Calculated properties

the reaction Ti(cyclo[CCHCHCHCH])(Cp)* → Ti(Cp)* + cyclo[CCHCHCHCH]* on Si-terminated TiSi(210) (axes b < c < a) was studied in harmonic transition-state theory on optB88-vdW//rev-vdW-DF2 (remark: the same calculation in rev-vdW-DF2 missed its lab check on barriers; an adsorbate's ring lies on the surface, and has nearly left its metal), where its log10 of the forward rate constant in s⁻¹ at 200 °C equals 8.6, its log10 of the forward rate constant in s⁻¹ at 300 °C equals 9.3 and its log10 of the forward rate constant in s⁻¹ at 400 °C equals 9.8.

One H2 molecule in WO3 in the amorphous state (at one cell's bottleneck, centred 3.17 Å from the nearest atom of the undisturbed glass, closest contact H to O 3.09 Å) was studied in transition-state theory on r2SCAN+rVV10 (remark: not checked against measurements; a learned potential made the glass; its cells are open ones, with large voids; may be far too high, as there is hardly a barrier; a lower path may be missing; the top is approximate, as no saddle converged; uncertain by an order of magnitude or more; a real film may be far more permeable), where its cell-specific log10 permeability (mol/(m s Pa), dilute gas, T = 25 °C) equals -11.2, its cell-specific log10 permeability (mol/(m s Pa), dilute gas, T = 200 °C) equals -11.2 and its cell-specific log10 permeability (mol/(m s Pa), dilute gas, T = 400 °C) equals -11.1.

Within r2SCAN+rVV10, the reaction O-H* + BH3 → O-BH2* + H2 (first ligand exchange) on α-cristobalite SiO2(101) with 4.9 single silanols per nm² (1.63 nm² cell) is found to have a zero-point energy correction to the activation barrier from the adsorbed state of -0.07 eV, a zero-point energy of the transition state relative to that of the isolated reactants of 0.09 eV, a ZPE correction to the pre-reaction adsorption energy of 0.16 eV and a ZPE(separated products) − ZPE(separated reactants) of -0.12 eV.

the formation of W(SiH3O)(SiH3)F4 from WOF4 and Si2H6 via gas-phase addition was studied in CCSD(T)//ωB97X-D3(BJ) (ωB97X-V for some structures) (remark: not checked against measurements; its basis overbinds saddles with such heavy atoms, so the barrier is probably too low), where its enthalpy of the singlet transition state relative to the separated reactants at 298 K equals 167.6 kJ/mol.

Within harmonic transition-state theory on r2SCAN+rVV10//rev-vdW-DF2, Ir(Me-amd)(CO)2* → Ir(CH3NC(CH3)NCH2)(CO)2* + H* on Ir(111) with 5.6 CO nm⁻² preadsorbed (1.61 nm² cell, Me-amd: N,N'-dimethylacetamidinate) (remark: the same calculation in rev-vdW-DF2 missed its lab check on clean surfaces' barriers; any barrier to entering the layer is left out; may be too fast, as any rise to the separated fragments isn't counted) is found to have a log10 of the unblocked reaction probability per gas-surface encounter at 300 °C (no blocking by the layer) of 0.0.

A complex of the gallium vacancy and substitutional indium on the gallium site in hexagonal gallium mononitride (net spin 1 μB at charge -2 and 0 μB at charge -3) was studied in HISS (remark: such values missed their lab check), where its luminescence band width at 0 K for capture of an electron by the defect with charge -2 equals 0.44 eV and its PL band width W(0 K) for hole capture by the -3 state equals 0.42 eV.

Within RPBE, Ti-site Cu at the Σ5 (210)[001] symmetric tilt grain boundary of cubic rock-salt TiN (one solute atom per 0.80 nm²) (remark: not checked against measurements) is found to have a Rice-Wang change in work of separation per solute atom, solute left in its as-cleaved position (negative if embrittling) of -0.46 eV.

Within RPBE//rev-vdW-DF2, CH3OH* → CH2OH* + H* on Ru(0001) precovered with 1.3 dmpd nm⁻² (1.59 nm² cell, dmpd: 2,4-dimethylpentadienyl) (remark: not checked against measurements) is found to have a ΔE_rxn (species adsorbed separately) of 0.05 eV.

tetragonal (P42/nmc) ZrO2 with Al on 6.25% of the cation sites and Cl on 3.12% of the anion sites (stress-free, one quasi-random Zr30Al2O62Cl2 cell) was studied in HSE (remark: not checked against measurements; the tetragonal cell is distorted, and is tetragonal only on average), where its smallest of the three pseudocubic lattice parameters equals 5.096 Å, its intermediate pseudocubic lattice constant equals 5.113 Å and its largest pseudocubic lattice parameter equals 5.274 Å.

SiH3 adsorbed on Si-terminated tetragonal MoSi2(112) precovered with 4.8 Cl per nm² (1.24 nm² cell) was studied in optB88-vdW//rev-vdW-DF2 (remark: the same calculation in rev-vdW-DF2 missed its lab check on clean surfaces; the surface itself rearranges; the layer rearranges into a higher form than its reference, and a lower one may exist), where its formation energy w.r.t. SiH4(g) + H2(g) equals -0.37 eV and its change in adsorption energy relative to the clean surface (positive = weaker binding) equals 0.43 eV.

Mg_6 cluster adsorbed on Al(111) (unreacted with the surface) was studied in GGA-PBEsol (remark: the same calculation in r2SCAN+rVV10 missed its lab check), where its energy change on going from the flat-lying to the heaped or upright form equals 0.24 eV.

An interstitial zinc atom in diamond (carbon) was studied in r2SCAN with HSE06 band edges (remark: a lower state may be missing; not converged with the cell's size; a charge may not be stable; the host's gap may be too narrow), where its E(−/2−) - E_VBM equals 5.01 eV and its E_CBM - E(−/2−) equals 0.29 eV.

Within r2SCAN+rVV10 on rev-vdW-DF2 geometries, an ordered monolayer of the alkene C6H12 (Si-H* + R-CH=CH2 → Si-CH2CH2R*, R = butyl) on Si(110), with one H on each top Si atom (remark: not checked against measurements; a small difference, which magnifies errors) is found to have a reaction energy ΔE_r per molecule inserted into the monolayer (from 3.19 to 4.79 molecules/nm², negative if downhill) of -1.9 eV.

The reaction S-S + H2O → S-OH + H-S of one molecule with one S-S bond in amorphous GeS2 (at one 2.06 Å bond picked for a low transition state, with the attacked S bonded to 1 S and 1 Ge, and the leaving S to 1 S and 1 Ge at an angle of 106° to the bond) was studied in r2SCAN+rVV10 (remark: a learned potential made the glass), where its zero-point vibrational energy correction for the pre-reactive complex with respect to the separated molecule and glass equals 0.08 eV and its reaction-energy zero-point correction ΔZPE (free gas and pristine glass as reference) equals 0.02 eV.

A C atom (bonded to H and 2 C; one of 3 alike) of intact adsorbed ZrCp(NMe2)3 on hydroxyl-covered monoclinic ZrO2(-111) with a bridging OH density of 4.5 × 10¹⁴ cm⁻² (coverage 0.75 per nm²) was studied in PBEsol ΔSCF on r2SCAN+rVV10 geometries (remark: its lab check passed, but had no case like this; partly dissociated, with a bond stretched by over 18%; a bond of the surface opens), where its E_B(C 1s) (adsorbate-free surface E_vac = 0, calibrated to one experimental line) equals 288.35 eV.

Within HSE, substitutional selenium on the oxygen site in cubic diindium trioxide (net spin 1 μB at charge +5 and 0 μB at charge +4) (remark: it has rearranged away from the named sites; one charge is never the lowest (negative U); an unsure charge correction; such barriers missed their lab check, and real ones can be far lower) is found to have an electron capture barrier from Marcus theory (initial charge state +5) of 0.61 eV.